At the the study of a defect (r2SCAN+rVV10, against HSE06's band edges) level, a vacancy on the tellurium sublattice in Ga$_{2}$InTe$_{3}$ (C2/m) shows a defect's formation energy in mid-gap, under the growth that favours it of 1.28 eV.
According to the study of a defect (r2SCAN, against HSE06's band edges), gold on the silver site in Ag$_{3}$PS$_{4}$ (silver tetrathiophosphate) (Pmn2$_{1}$) has a defect's formation energy in mid-gap, under the growth that favours it of 0.13 eV.
At the the study of a defect (r2SCAN+rVV10, against HSE06's band edges) level, arsenic on the selenium site in C$_{6}$H$_{4}$B$_{2}$N$_{2}$SeCl$_{6}$ (C2/c) shows a defect's formation energy in mid-gap, under the growth that favours it of 1.78 eV.
According to the study of a defect (r2SCAN, against HSE06's band edges), an interstitial silver atom in orthorhombic perovskite calcium zirconium oxide has a defect's formation energy in mid-gap, under the growth that favours it of 4.25 eV and an interstitial's formation energy in mid-gap, from its element of 4.25 eV.
At the the study of a defect (r2SCAN, against HSE06's band edges) level, an interstitial fluorine atom in CuGe$_{12}$Si$_{16}$P$_{3}$ (P1) shows a defect's formation energy in mid-gap, under the growth that favours it of 1.71 eV and an interstitial's formation energy in mid-gap, from its element of -2.51 eV.
At the the study of a defect (r2SCAN+rVV10, against HSE06's band edges) level, an interstitial gallium atom in HgAg$_{2}$SiTe$_{2}$Se$_{2}$ (C2) shows a defect's formation energy in mid-gap, under the growth that favours it of 1.48 eV and an interstitial's formation energy in mid-gap, from its element of 0.76 eV.
According to the study of a defect (r2SCAN, against HSE06's band edges), an interstitial carbon atom in ordered Ga$_{0.5}$Al$_{0.5}$As$_{0.5}$P$_{0.5}$ (R3m) has a defect's formation energy in mid-gap, under the growth that favours it of 4.00 eV and an interstitial's formation energy in mid-gap, from its element of 4.00 eV.
According to the study of a defect (r2SCAN+rVV10, against HSE06's band edges), arsenic on the sulfur site in CdAg$_{2}$SiSe$_{3}$S (Cm) has a defect's formation energy in mid-gap, under the growth that favours it of 0.83 eV.
According to the study of a defect (r2SCAN+rVV10, against HSE06's band edges), an interstitial hydrogen atom in SnIn$_{2}$MgAs$_{4}$ (I-42m) has a defect's formation energy in mid-gap, under the growth that favours it of 1.38 eV.
At the the study of a defect (r2SCAN+rVV10, against HSE06's band edges) level, an interstitial oxygen atom in Sn$_{5}$Se$_{4}$ (P2$_{1}$/c) shows a defect's formation energy in mid-gap, under the growth that favours it of 0.93 eV and an interstitial's formation energy in mid-gap, from its element of -2.00 eV.
At the the study of a defect (r2SCAN+rVV10, against HSE06's band edges, with one trapped carrier's self-interaction removed) level, copper on the beryllium site in Be$_{4}$CdTe$_{5}$ (I-4m2) shows a defect's formation energy in mid-gap, under the growth that favours it of -0.41 eV.
At the the study of a defect (r2SCAN+rVV10, against HSE06's band edges) level, interstitial O in Ag3InGa2Se6 (I-4) shows a defect's formation energy in mid-gap, under the growth that favours it of 1.85 eV and an interstitial's formation energy in mid-gap, from its element of -0.53 eV.
At the the study of a defect (r2SCAN, against HSE06's band edges) level, strontium on the hafnium site in ordered Hf$_{0.5}$Zr$_{0.5}$O$_{2}$ (P-4m2) shows a defect's formation energy in mid-gap, under the growth that favours it of 0.43 eV.
According to the study of a defect (r2SCAN+rVV10, against HSE06's band edges), an interstitial fluorine atom in ordered CdTe$_{0.875}$Se$_{0.125}$ (F-43m) has a defect's formation energy in mid-gap, under the growth that favours it of 0.63 eV and an interstitial's formation energy in mid-gap, from its element of -2.65 eV.
According to the study of a defect (r2SCAN, against HSE06's band edges, with one trapped carrier's self-interaction removed), a silver-on-zinc antisite defect in GaZn$_{3}$AgS$_{5}$ (P1) has a defect's formation energy in mid-gap, under the growth that favours it of 0.00 eV.
According to the study of a defect (r2SCAN, against HSE06's band edges), silver on the magnesium site in MgGeP$_{2}$ (magnesium germanium phosphide) (I-42d) has a defect's formation energy in mid-gap, under the growth that favours it of 0.66 eV.
At the the study of a defect (r2SCAN, against HSE06's band edges) level, an interstitial lithium atom in zinc blende cadmium selenide shows a defect's formation energy in mid-gap, under the growth that favours it of -0.38 eV and an interstitial's formation energy in mid-gap, from its element of -1.76 eV.
According to the study of a defect (r2SCAN, against HSE06's band edges), an interstitial nickel atom in Bi$_{2}$CaO$_{6}$ (P-31m) has a defect's formation energy in mid-gap, under the growth that favours it of -0.59 eV and an interstitial's formation energy in mid-gap, from its element of -3.36 eV.
According to the study of a defect (r2SCAN+rVV10, against HSE06's band edges), an interstitial aluminum atom in Sn$_{2}$BaS$_{3}$ (P2$_{1}$/m) has a defect's formation energy in mid-gap, under the growth that favours it of 2.87 eV and an interstitial's formation energy in mid-gap, from its element of 0.93 eV.
At the the study of a defect (r2SCAN, against HSE06's band edges) level, an interstitial copper atom in BaTe$_{3}$ (barium tritelluride) (P-42$_{1}$m) shows a defect's formation energy in mid-gap, under the growth that favours it of 0.40 eV and a mid-gap cost of interstitial Cu from its element of 0.22 eV.
At the the study of a defect (r2SCAN+rVV10, against HSE06's band edges) level, tellurium on the arsenic site in InAsS$_{4}$ (I-4) shows a defect's formation energy in mid-gap, under the growth that favours it of 1.44 eV.
At the the study of a defect (r2SCAN+rVV10, against HSE06's band edges) level, a germanium-on-magnesium antisite defect in ordered Mg$_{0.5}$Cd$_{0.5}$GeAs$_{2}$ (I-4) shows a defect's formation energy in mid-gap, under the growth that favours it of 1.00 eV.
At the the study of a defect (r2SCAN, against HSE06's band edges, with one trapped carrier's self-interaction removed) level, interstitial Cl in hexagonal BaAl2O4 (P63) shows a defect's formation energy in mid-gap, under the growth that favours it of 1.11 eV and an interstitial's formation energy in mid-gap, from its element of -0.56 eV.
At the the study of a defect (r2SCAN+rVV10, against HSE06's band edges) level, a vacancy on the oxygen sublattice in HfBa$_{2}$O$_{4}$ (I4/mmm) shows a defect's formation energy in mid-gap, under the growth that favours it of -1.01 eV.